When a $\mathrm{Mo_{Sb}}$ center (3-fold site) in monoclinic AsS$_{2}$Sb$_{2}$ (C2/m) (1/12 substitution) is calculated with rVV10 (remark: doubtful: the average over energy may be far from the value at the Fermi level itself, and can even change the other way), the electronic density of states near the Fermi level (within about 0.4 eV) is 0.111 states/eV per atom.
We ran DFT-LDA on orthorhombic F$_{2}$OV (Pnn2) and found that its largest local spin magnetic moment μ$_{spin}$ is 1.115 μ_B.
We ran HSE06 hybrid DFT on monoclinic intermetallic La$_{8}$Ag$_{2}$Al (C2/m) and found that its calculated bandgap energy is 0.00 eV.
We ran r2SCAN meta-GGA on the (110) face of cubic intermetallic MgLa$_{2}$Al (Fm$\bar{3}$m) (film 8.1 angstroms in thickness) (remark: doubtful) and found that its electronic density of states near the Fermi level (within about 0.2 eV) is 0.889 states/eV per atom.
When the (110) face of cubic intermetallic TaCoCuAl (F$\bar{4}$3m) (film 10.5 angstroms in thickness) is calculated with r2SCAN meta-GGA, the specific surface energy is 2.30 J/m^2.
When the (101) face of tetragonal vanadium tungsten germanide VWGe$_{4}$ (P4/mmm) (film 9.1 angstroms in thickness) is calculated with r2SCAN meta-GGA, the specific surface energy is 1.63 J/m^2.
We ran DFT (PBEsol) on the (100) surface of MgPb4Se5 (C2/m) (12.2 Å film) and found that its calculated lowest direct band-gap energy E$_{dir}$ is 0.944 eV.
We ran DFT (PBEsol) on the (100) face of tetragonal As$_{2}$Ba$_{2}$Mn$_{3}$O$_{2}$ (I4/mmm) (film 7.8 angstroms in thickness) (remark: not the ground state) and found that its specific surface energy is 1.01 J/m^2.
When the (110) face of tetragonal intermetallic CaZn$_{2}$Al$_{2}$ (P4/nmm) (film 8.3 angstroms in thickness) is calculated with DFT-LDA (remark: doubtful), the electronic density of states near the Fermi level (within about 0.2 eV) is 0.475 states/eV per atom.
When the (11$\bar{2}$0) face of rhombohedral magnesium hafnium arsenide MgHfAs$_{2}$ (R$\bar{3}$m) (film 7.6 angstroms in thickness) is calculated with r²SCAN+D3(BJ), the valence band maximum below the vacuum level is 4.64 eV.
When a film, in (110) orientation, of ruthenium platinum phosphide RuPtP (around 8 Å in thickness) is calculated with DFT-LDA, the electronic density of states near the Fermi level (within about 0.2 eV) is 0.555 states/eV per atom.
We ran r²SCAN+SOC on Nb4O5 (P42/nmc) and found that its electronic density of states near the Fermi level (within about 0.4 eV) is 0.298 states/eV per atom.
When tetragonal Ag$_{2}$GeMgS$_{4}$ (I$\bar{4}$) is calculated with PET-OMat-S (machine-learned potential), the atomic volume is 22.9 A^3/atom.
We ran HSE06+D3 on monoclinic GaSbSe$_{2}$Te (Pm) and found that its average spacing between adjacent layers is 10.19 angstrom.
When monoclinic ordered Cd$_{0.25}$Hg$_{0.25}$Zn$_{0.5}$Te (Pm) is calculated with DFT-LDA, the enthalpy of formation is -0.30 eV/atom.
When a $\mathrm{Zn_{Ga}}$ center in cubic intermetallic V$_{6}$PtGa (Pm$\bar{3}$) (1/4 substitution) is calculated with r²SCAN+SOC, the substitution energy E$_{sub}$ is 0.86 eV.
When the (110) surface of Ti5Pd3 (P4/mmm) (4.1 Å film) is calculated with DFT (PBEsol), the workfunction is 3.84 eV.
When a $\mathrm{S_{Te}}$ center (site 2 of 2) in orthorhombic ordered BaSe$_{0.25}$Te$_{0.75}$ (Pmmm) (1/12 substitution) is calculated with HSE06 hybrid DFT, the length of lattice vector a is 4.873 angstrom, the unit-cell edge length b is 6.920 angstrom, the cell length c is 9.779 angstrom, the mean distance between the dopant and its 6 nearest neighbours is 3.318 angstrom and the change in average atomic volume is -1.686 %.
When tetragonal BaHMgP (P4/nmm) is calculated with HSE06 hybrid DFT, the calculated bandgap energy is 2.25 eV.
When a film, in (0001) orientation, of Ge$_{3}$N$_{4}$ (~8 Å thick, outermost N replaced by P) is calculated with DFT (PBEsol), the mean nearest-neighbour distance is 1.839 angstrom, the thickness between the outermost atoms is 8.643 angstrom and the first-neighbor distance from a substitutional site to the film's host atoms is 2.344 angstrom.
We ran r2SCAN meta-GGA on Ba2N2F (C2/c) and found that its atomic volume is 19.8 A^3/atom.
We ran r2SCAN meta-GGA on monoclinic ordered Ga$_{0.6}$Al$_{0.4}$P$_{0.4}$Sb$_{0.6}$ (Cm) and found that its length of lattice vector a is 13.77 angstrom, its unit-cell edge length b is 4.148 angstrom, its cell length c is 10.14 angstrom, its mass per unit volume is 4.552 g/cm³, its mean nearest-neighbour distance is 2.455 angstrom and its β angle of the conventional unit cell is 119.6 deg.
When Nb substituting for Cd in CdAs2 (I4122) (1 in 8) is calculated with AM05 (remark: doubtful: it includes the strain energy of another functional's geometry), the substitution energy E$_{sub}$ is 1.90 eV.
When the (100) face of tetragonal intermetallic ScRu$_{2}$Ga$_{2}$ (P4/mbm) (film 3.5 angstroms in thickness) is calculated with HSE06 hybrid DFT (remark: doubtful: it includes the strain energy of another functional's geometry), the specific surface energy is 1.83 J/m^2.
When a $\mathrm{H_{i}}^{×}$ center in rhombohedral titanium tantalum oxide TiTa$_{3}$O$_{6}$ (R$\bar{3}$) (simulation box of 40 atoms) is calculated with DFT-LDA (remark: doubtful: the moment doesn't fit the electron count, so bands are partly filled on this k-mesh), the total magnetic moment per cell is 0.572 μ_B and the largest local spin magnetic moment μ$_{spin}$ is 0.115 μ_B.
We ran HLE16 on a film, in (001) orientation, of copper bismuth oxide CuBiO$_{3}$ (ca. 13 Å thick, in the ordered crystal's own setting, outermost Bi sites occupied by Sb) and found that its E$_{vac}$ − E$_{CBM}$ is 7.28 eV.
We ran TASK on rhombohedral hafnium indium nitride Hf$_{2}$InN (R3m) and found that its calculated bandgap energy is 0.00 eV.
When a $\mathrm{Cu_{Zn}}$ center (site 1 of 4) in trigonal intermetallic Ta$_{3}$MoZn$_{8}$ (P3m1) (1/24 substitution) is calculated with HISS, the electronic density of states near the Fermi level (within about 0.4 eV) is 0.270 states/eV per atom.
We ran HSE03 on orthorhombic AsB$_{2}$Nb$_{5}$ (Fmmm) and found that its electronic density of states near the Fermi level (within about 0.4 eV) is 0.237 states/eV per atom.
We ran DFT (PBEsol) on Mg2SiGeO6 (Cm) (remark: doubtful) and found that its static ε$_{r}$ is 9.9.
When the (001) face of orthorhombic cobalt silicide Co$_{3}$Si (Cmcm) (film 3.6 angstroms in thickness) is calculated with PET-OMat-S (machine-learned potential), the specific surface energy is 2.36 J/m^2.
When the (100) face of tetragonal potassium magnesium tin telluride K$_{2}$MgSnTe$_{4}$ (I$\bar{4}$2m) (film 4.3 angstroms in thickness) is calculated with r2SCAN meta-GGA, the valence band maximum below the vacuum level is 5.69 eV.